DFT results

orthorhombic Bi2AlIn [No. 59], same cell size and shape as InAlSb2 by DFT (PBEsol) -> mean distance to the nearest neighbour 2.929 Å, mean distance from the Bi site to its 8 nearest neighbours 3.079 Å
CuNiGe3O8 [Cm], -2.25% biaxial strain in the (100) plane, other dimensions held by hybrid DFT (HSE06) -> mean distance to the nearest neighbour 1.862 Å, shortest distance from O to its first shell of neighbours 1.803 Å, longest distance from O to its first shell of neighbours 2.081 Å
GaAs, uniaxially strained by +4.5% along [001], zero transverse strain by DFT (r2SCAN) -> mean distance to the nearest neighbour 2.491 Å, shortest distance from As to its first shell of neighbours 2.491 Å, longest distance from As to its first shell of neighbours 2.491 Å
cubic GaYF6 [No. 225], +2% biaxial strain parallel to (001), zero out-of-plane strain by DFT (r2SCAN) -> mean distance to the nearest neighbour 1.938 Å, shortest distance from Y to its first shell of neighbours 2.173 Å, longest distance from Y to its first shell of neighbours 2.216 Å
BeZnSn2P2As2 [P1], on the lattice of BeZnGe2P2As2 by hybrid DFT (HSE06) -> mean distance to the nearest neighbour 2.222 Å, mean distance from the Sn site to its 4 nearest neighbours 2.487 Å
orthorhombic InPO4 [No. 63], same cell size and shape as BiPO4 by DFT (r2SCAN) -> mean distance to the nearest neighbour 1.671 Å, mean distance from the In site to its 8 nearest neighbours 2.466 Å
orthorhombic Ca3BaS4 [No. 65], shear strain of +1.5% between the [001] and [100] directions by DFT (r2SCAN) -> mean distance to the nearest neighbour 2.877 Å, shortest distance from Ba to its first shell of neighbours 3.045 Å, longest distance from Ba to its first shell of neighbours 3.085 Å
LaYPd2 [P4/mmm], on the lattice of LaYAg2 by DFT (r2SCAN) -> mean distance to the nearest neighbour 3.166 Å, mean distance from the Pd site to its 13 nearest neighbours 3.381 Å
monoclinic PtMo2S6 [No. 12], same cell size and shape as Sn2PtS6 by rVV10 -> mean distance to the nearest neighbour 2.450 Å, mean distance from the Mo site to its 6 nearest neighbours 2.542 Å
monoclinic Sn2CdPbSe4 [No. 10], +1.6% biaxial strain parallel to (001), zero out-of-plane strain by DFT (r2SCAN) -> mean distance to the nearest neighbour 2.991 Å, shortest distance from Cd to its first shell of neighbours 2.957 Å, longest distance from Cd to its first shell of neighbours 2.958 Å
Ti2CuAl3 [Cmmm], on the lattice of Ti2PtAl3 by DFT (r2SCAN) -> mean distance to the nearest neighbour 2.742 Å, mean distance from the Cu site to its 12 nearest neighbours 2.774 Å
WMoRu5Cu [Amm2], on the lattice of WMoRu5Ag by DFT (r2SCAN) -> mean distance to the nearest neighbour 2.687 Å, mean distance from the Cu site to its 12 nearest neighbours 2.718 Å
rhombohedral GaS [No. 166], shear strain of +0.75% between the [11-20] and [0001] directions by HSE06+D3 -> mean distance to the nearest neighbour 2.329 Å, shortest distance from S to its first shell of neighbours 2.329 Å, longest distance from S to its first shell of neighbours 2.330 Å